DFT results

| Formula | Symmetry | System | Theory | Remark | Result |
|---|---|---|---|---|---|
| VNbO4 | P-42_1m | (100) slab, 7.0-Å-thick slab | vdW-DF | doubtful: it includes the strain energy of another functional's geometry | surface formation energy 1.1 J m-2 |
| CuAg3Cd2Si2Te8 | C2 | - | HSE06 | - | crystallographic density Dx 5.696 g/cm3; ⟨dNN⟩ 2.623 Å; lattice constant a 8.880 Å; lattice constant b 12.48 Å; lattice parameter c 8.888 Å; β (conventional cell) 90.01 ° |
| ZnInSn | F-43m | (110) surface, 13.9 Å film | HSE06 | doubtful | DOS within ~0.2 eV of EF 0.409 states/eV per atom |
| Ti5TaCo4 | P4/mmm | - | PBEsol | - | V/N 14 A^3/atom |
| SrAg6As2 | P4/mmm | - | HSE06 | - | DOS within ~0.4 eV of EF 0.254 states/eV per atom |
| ordered Mg0.5Zn0.5Se | Pna2_1 | (110) slab, 10.7-Å-thick slab | r²SCAN+rVV10 | - | surface formation energy 0.7 J m-2 |
| MgAu2F8 | C2/m | Cl-for-F substitution (site 1 of 3), site fraction 1/24 | HSE06+D3 | doubtful: two programs disagree under rVV10 | calculated largest energy gap near the Fermi level 3.231 eV; calculated highest occupied to lowest unoccupied eigenvalue gap 3.231 eV |
| ordered Nb2W0.5Mo2.5 | P4/mmm | (110) slab, 6.8-Å-thick slab | r²SCAN+SOC | - | DOS within ~0.2 eV of EF 1.104 states/eV per atom |
| RbKAg2Te2 | P-3m1 | (11-20) slab, 9.5-Å-thick slab | HSE06 | - | surface formation energy 0.3 J m-2 |
| BaAlBO3F2 | P-62c | Sn-for-Al substitution, site fraction 1/6 | mBEEF | - | net magnetic moment of the simulation cell (spin only) 1 Bohr magnetons; largest atomic spin magnetic moment 0.382 Bohr magnetons |
| ordered CdSe0.25Te0.75 | Pc | - | PBEsol | - | calculated largest energy gap near the Fermi level 0.434 eV; calculated highest occupied to lowest unoccupied eigenvalue gap 0.434 eV |
| Hg3STe2 | I-4m2 | (100) slab, 4.5-Å-thick slab | r2SCAN | - | ⟨dNN⟩ 2.633 Å; z_max − z_min of the slab's atomic positions 3.514 Å; shortest interatomic distance 2.474 Å |
| Ni6BSn2 | Fm-3m | - | PBEsol | - | DOS within ~0.2 eV of EF 0.655 states/eV per atom |
| AlBiSe | - | 2D sheet | r2SCAN | - | lattice constant a 3.988 Å; lattice constant b 7.598 Å; vertical distance between the top and bottom atoms 3.147 Å |
| Y2NiZn | P4/mmm | (110) slab, 4.8-Å-thick slab | r2SCAN | - | surface formation energy 1.1 J m-2 |
| LaPtSn2 | P2_1/m | K-for-La substitution (15-fold site), site fraction 1/8 | PBEsol | doubtful | substitution energy E_sub 2.2 eV |
| La3Rh2In2Ga | Amm2 | - | HSEsol | - | V/N 24 A^3/atom |
| Zr2Ir | I4/mcm | - | r2SCAN | - | V/N 20 A^3/atom |
| AuGaS2 | Cc | (010) surface, 4.2 Å film | HSE06 | - | E_vac − E_VBM 6.2 eV |
| MgAg6Al | P-6m2 | neutral Ag vacancy (site 1 of 2), 24-atom supercell, elemental reference states | PBEsol | - | E_f 0.9 eV |
| Zr2TaNbNi4Ge8 | I4mm | - | HISS | doubtful: a missing or small moment may come from starting with too little spin, or none | DOS within ~0.4 eV of EF 0.471 states/eV per atom |
| Sr2Pt3GaSi4 | C222 | - | LAK | - | DOS within ~0.4 eV of EF 0.341 states/eV per atom |
| Pb2CdS3 | Cmcm | (001) slab, 8.7-Å-thick slab | r²SCAN+SOC | - | E_vac − E_VBM 4.8 eV |
| Tl4Cr2F2ICl5 | C2/m | - | SevenNet-l3i5 (machine-learned potential) | - | V/N 27 A^3/atom |